Simulation summary

[LDA] ScAlB2N4 [P3m1, trigonal]: theoretical band gap = 1.72 eV